DFT results

r2SCAN+U gives the (013) surface of MgAlCrO4 in Imma (ending in half a plane of Cr over 2 O) a μ_loc (topmost Cr atoms) of 2.80 Bohr magnetons.

r²SCAN gives the (104) facet of Sc₄In₃Al in No. 123 (terminated by Sc₄In₃Al over Sc₄In₃Al) a μ_loc (topmost Sc atoms) of 0.40 Bohr magnetons.

r²SCAN predicts that the (110) facet of antiperovskite Co₃CuN (terminated by half a layer of Co over CoCuN) has a μ_loc (topmost Co atoms) of 1.87 Bohr magnetons.

r2SCAN+U predicts that the (110) facet of ScCrF₆ in No. 225 (terminated by half a layer of F over ScCrF₂) has a μ_loc (topmost Cr atoms) of 2.25 Bohr magnetons.

r²SCAN gives the (110) facet of L12 TaCo₃ (terminated by half a layer of Co over TaCo) a μ_loc (topmost Co atoms) of 1.70 Bohr magnetons.

r²SCAN predicts that the (103) facet of YCr₂Si₂ in No. 139 (terminated by Cr over Si) has a μ_loc (topmost Cr atoms) of 3.39 Bohr magnetons.

r²SCAN gives the (010) surface of monoclinic CuNb2O6 in P21/c (ending in half a plane of Cu over O, O, Nb, O, O, Nb, O, O, Cu and O) a μ_loc (topmost Cu atoms) of 0.61 Bohr magnetons.

r²SCAN predicts that the (001) facet of PuRuB₂ in No. 62 (terminated by Ru over Pu) has a μ_loc (topmost Pu atoms) of 4.92 Bohr magnetons.

r²SCAN gives the (100) facet of Mn₂CoAl₃ in No. 123 (terminated by half a layer of Mn₂Co over 3 Al) a μ_loc (topmost Mn atoms) of 3.95 Bohr magnetons and a μ_loc (topmost Co atoms) of 1.58 Bohr magnetons.

r2SCAN+U predicts that the (110) facet of CoCrO₄ in No. 63 (terminated by O over Cr and 2 O) has a μ_loc (topmost Co atoms) of 2.51 Bohr magnetons.

r²SCAN predicts that the (10-11) surface of CuGeO3 in R-3 (ending in Cu over 2 O) has a μ_loc (topmost Cu atoms) of 0.53 Bohr magnetons.

r²SCAN gives the (001) facet of Ruddlesden–Popper Na₂Gd₂Ti₃O₁₀ (terminated by Na over O) a μ_loc (topmost Gd atoms) of 6.91 Bohr magnetons.

r²SCAN gives the (110) facet of Ruddlesden–Popper Sr₄Ru₃O₁₀ in No. 64 (terminated by O (out of RuO) over SrO₂, Ru (out of RuO) and SrO₂) a μ_loc (topmost Ru atoms) of 1.09 Bohr magnetons.

r2SCAN+U gives the (001) surface of K6Co2O7 in P21/c (ending in O over K and CoO) a μ_loc (topmost O atoms) of 0.57 Bohr magnetons and a μ_loc (topmost Co atoms) of 2.85 Bohr magnetons.

r²SCAN gives the (10-10) facet of GdH₃ in No. 194 (terminated by half a layer of H over GdH₂) a μ_loc (topmost Gd atoms) of 6.79 Bohr magnetons.

r²SCAN gives the (100) surface of Sr2PtIrO6 in C2/m (ending in Sr over O) a μ_loc (topmost O atoms) of 0.42 Bohr magnetons and a μ_loc (topmost Ir atoms) of 0.95 Bohr magnetons.

r²SCAN predicts that the (10-14) facet of FeMoN₂ in No. 194 (terminated by N over FeMo) has a μ_loc (topmost Fe atoms) of 2.86 Bohr magnetons.

r²SCAN predicts that the (110) facet of NbNi₄Rh in No. 216 (terminated by half a layer of Ni over NbNi₂Rh) has a μ_loc (topmost Ni atoms) of 0.66 Bohr magnetons and a μ_loc (topmost Rh atoms) of 0.28 Bohr magnetons.

r²SCAN gives the (001) facet of GdMoO₄Cl in No. 12 (terminated by O over Mo) a μ_loc (topmost Gd atoms) of 6.87 Bohr magnetons.

r²SCAN gives the (100) facet of Co₅Ni₄ in No. 139 (terminated by Co₂Ni over CoNi₂) a μ_loc (topmost Ni atoms) of 0.95 Bohr magnetons and a μ_loc (topmost Co atoms) of 2.11 Bohr magnetons.

r2SCAN+rVV10 gives the (001) facet of Ag(AsF₆)₂ in No. 2 (terminated by F over F and AsF) (remark: The electron affinity lies outside the usual range, so it may be wrong) a μ_loc (topmost Ag atoms) of 0.61 Bohr magnetons.

r²SCAN predicts that the (010) surface of BaRuO4 in P21/c (ending in half a plane of O over O, BaRuO, O, O, BaRuO, O, 2 O and O) has a μ_loc (topmost Ru atoms) of 0.78 Bohr magnetons.

r²SCAN gives the (001) facet of ZrVAl in No. 74 (terminated by half a layer of V over Zr) a μ_loc (topmost V atoms) of 1.94 Bohr magnetons.

r²SCAN gives the (010) facet of double perovskite NaLa₂OsO₆ (terminated by O over O and La) a μ_loc (topmost Os atoms) of 1.15 Bohr magnetons.

r2SCAN+U gives the (01-12) facet of NiSnF₆ in No. 148 (terminated by half a layer of F over 2 F and NiSn) a μ_loc (topmost Ni atoms) of 1.74 Bohr magnetons.

r²SCAN gives the (10-11) facet of CoSn in No. 191 (terminated by half a layer of Co over Sn) a μ_loc (topmost Co atoms) of 1.79 Bohr magnetons.

r²SCAN gives the (010) facet of Ca₂LuRuO₆ in No. 14 (terminated by O over O and Ca) a μ_loc (topmost Ru atoms) of 1.37 Bohr magnetons.

r²SCAN predicts that the (011) surface of YFe6Ga6 in Immm (ending in half a plane of Fe over 2 Ga) has a μ_loc (topmost Fe atoms) of 2.93 Bohr magnetons.

r²SCAN predicts that the (211) surface of CrN in Immm (ending in N over Cr) has a μ_loc (topmost Cr atoms) of 1.88 Bohr magnetons.

r²SCAN gives the (10-10) facet of UPdGa in No. 189 (terminated by half a layer of UPdGa over Ga) a μ_loc (topmost U atoms) of 2.70 Bohr magnetons.

r2SCAN+U predicts that the (101) facet of LaV(PO₄)₂ in No. 5 (terminated by 4 O over P) has a μ_loc (topmost V atoms) of 1.50 Bohr magnetons.

r2SCAN+U predicts that the (11-20) facet of CaCo₂F₆ in No. 162 (terminated by 2 F over F) has a μ_loc (topmost Co atoms) of 2.57 Bohr magnetons.